First-principles data

When an In atom (with a share of the trapped electrons; neighbours O at 2.15, 2.29, 2.32 and 2.40 Å; nearest metal Zn at 2.73 Å; 2.06 Å from the defect) at an O vacancy (charge 0; the missing O was bonded to 2 In, 1 Ga and 1 Zn; nearest metals In at 2.1 Å, Zn at 2.2 Å, In at 2.3 Å, Ga at 2.4 Å and Zn at 3.3 Å) in amorphous InGaZnO4 is calculated with HSE06 ΔSCF on r²SCAN geometries (remark: not checked against measurements; a learned potential made the glass), the In 3d binding energy relative to the average for indium in the defect-free film is -0.62 eV.